Mg at the Σ3 (111)[1-10] symmetric tilt grain boundary in bcc Mo, substituting for Mo 1.9 Å from the boundary plane, one solute atom per 0.69 nm² / r²SCAN (remark: this method missed its lab check) / energy change on moving the solute from a substitutional site in bulk Mo to the segregation site: -0.24 eV